Calculated properties

compound & case & theory & remark & stable charge across the gap of Ge [e] \\
\hline
interstitial H near the interface of Al2O3 on Ge(001) & 2.2 Å into the Ge from interface 2, the lower (001) face of Ge against Al2O3, bonded to 1 O at charge +1, bonded to 1 Ge at charge -1 & HSE06 & one site in one model; shallow levels aren't counted; its depth differs with its charge & 1 \\
N substituting for the Ge atom at a dangling-bond site (three Ge back bonds) near the GeO$_2$/Ge(001) interface & 1.5 Å from interface 2 on the Ge side & HISS & one site in one model; shallow levels aren't counted & 0.00 \\
vacant Ge site near the boundary between SiO$_2$ and a Ge(001) substrate & 7.7 Å into the Ge from interface 1, Ge coordination 4 & r2SCAN & one site in one model; shallow levels aren't counted & -2 \\
interstitial H near the HfO$_2$/Ge(001) interface & 2.3 Å inside the Ge at interface 2, the lower (001) face against HfO$_2$, bonds to 2 Ge in the +1 charge state and to 1 Ge in the -1 charge state & HISS & one site in one model; shallow levels aren't counted; its depth differs with its charge & -1 \\